Simulation summary

V_O in an Mo(110)/m-HfO2(010)/Mo(110) stack with 5.6 extra O atoms per nm², interface #2, 6.9 Å from the electrode's outermost atomic layer, in the monoclinic phase of HfO2, CN = 4 (Hf), 9.4×10¹³/cm² / DFT (r2SCAN) (remark: one site in one model; not checked against measurements) / formation energy at the electrode's Fermi level (against O2 molecules) 6.75 eV / scavenging energy to move this site's O into the electrode (negative if favourable) (between the electrode's inner atoms) 5.90 eV / energy to move this site's O to the nearer interface (negative if favourable) 2.77 eV
organosilica glass (SiCOH) with Si:CH3 = 3:2 (model composition Si27C18O45H54), one HCl molecule, energetically preferred site in one glass model, centered 3.13 Å from the nearest atom of the unperturbed network, closest approach H–O at 1.93 Å, guest at rest / r²SCAN+rVV10 (remark: the glass is a bond-switching model) / Bader charge of the molecule -0.01 e / bond length in the molecule 1.295 Å / largest displacement of an atom of the glass 0.16 Å / strain energy of the glass 0.03 eV
Ce-substituted Pbca Hf0.5Zr0.5O2 (antipolar orthorhombic), Ce/(all cations) = 3.12%, zero stress, one Zr16Hf15CeO64 special quasirandom structure (SQS) / DFT (LDA) (remark: not checked against measurements) / energy relative to the polar Pca21 phase -14.2 meV per formula unit
O vacancy in the vicinity of the a-InGaZnO4/a-Al2O3 interface, z = 2.4 Å into a-InGaZnO4 (z = 0 at interface 1), bonding neighbors: 2 Ga, 1 Zn / DFT (r2SCAN) (remark: one site in one model; shallow levels aren't counted; a nearby site is lower; a lower state of another sort isn't counted; a lower structure may be missing) / stable charge across the gap of amorphous InGaZnO4 2 e
β-ZrF4(100) + 1 ZrF4 unit, reaction Zr(hfac)4* → Zr(hfac)4(g) at the added Zr atom (originally bonded to 6 F), 1.54 nm² surface cell / HSE06-D3(BJ)//r²SCAN+rVV10 (remark: not checked against measurements; a state may be metastable; crowded by its periodic images) / desorption energy of the etch product 1.36 eV
the aqueous oxidation of the Si-Si bond of Si(GeH3)(SiH3)(OH)-SiH3 (a cluster model of SiGe) by peracetic acid, 3 further explicit waters, etchant at 1 mol/L, an alternative to the lowest path found, multistep oxidation / ωB97M-V/C-PCM//B3LYP-D4 (remark: this method missed its lab check) / Gibbs energy barrier at 25 °C (largest rise from the reactants or any minimum reached first) 104.7 kJ/mol
InGaZnO4 (amorphous), Zn atom (bonded to 5 O; 3.61 Å from the defect) at an O vacancy (charge 0; the missing O was bonded to 3 In and 1 Zn; nearest metals In at 1.5 Å, In at 2.0 Å, In at 2.4 Å, Zn at 2.5 Å and Zn at 3.1 Å) / HSE06 on r²SCAN geometries (remark: such values missed their lab check; a learned potential made the glass; the sign means little, as η is near 1) / quadrupole coupling C_Q of ⁶⁷Zn 24.8 MHz
nitrogen incorporated in place of oxygen in an amorphous oxide of In, Ga and Zn in the atomic ratio 3:1:1, on O site, pre-defect bond distances 1.87 Å to Ga and 2.18/2.25/2.30 Å to In / DFT (r2SCAN) (remark: a learned potential made the glass; not checked against measurements, and a related check on crystals missed; one site in one model) / transition level above valence band (+1/-1) 0.31 eV
zircon-type HfSiO4, fluorine interstitial migration, path: the lowest for long-range travel along one line, charge +1 / DFT (r2SCAN) (remark: a rival form or path lies close; not checked against measurements) / lowest principal value of the saddle's elastic dipole less the ground state's orientation average (positive if it expands the crystal) -13.6 eV / middle principal value of the saddle's elastic dipole less the ground state's orientation average (positive if it expands the crystal) -5.9 eV / highest principal value of the saddle's elastic dipole less the ground state's orientation average (positive if it expands the crystal) -0.9 eV
vacuum-separated HfO2 (011) slab containing 3 cation planes and constructed from the nonpolar orthorhombic structure (space group Pbcn), indexed with a = 4.9 Å, b = 5.7 Å, c = 5.2 Å, no adsorbates / r²SCAN+rVV10 (remark: not checked against measurements; the film left that phase as it relaxed, and what it became depends on the search) / mean bond length in cation layer 1 (counted from the surface, mean of both faces) 2.010 Å / mean bond length in cation layer 2 (counted from the surface, mean of both faces) 2.050 Å
amorphous ternary oxide containing indium and gallium in a mole ratio of 1 to 5, O atom (of those within 4 Å) whose 1s level changes most at an O vacancy holding one H (charge +1) / LAK ΔSCF on r²SCAN geometries (remark: not checked against measurements; a learned potential made the glass; some sites include a lasting rearrangement of the glass) / scatter (1σ) of the core-level O 1s binding-energy shift (over 6 sites) 0.41 eV
Si(100)-2×1:Cl, with a single Cl on every dimer atom, (dimethylamino)trimethylsilane adsorbed, 1.18 nm² supercell / r²SCAN+rVV10 / shortest distance from the molecule's N to the surface's Cl 3.03 Å